formula & space group & case & theory & result \\
\hline
AuAsTe4 & C2/m & -1.5% uniaxial strain along [100] & DFT-PBEsol & maximum first-shell bond length around gold 2.841 Å; mean transverse strain ε$_{trans}$ 0.585 % \\
RbKAuAs & Ama2 & at 3 GPa & DFT-r2SCAN & maximum first-shell bond length around gold 2.494 Å; volumetric change -10.30 % \\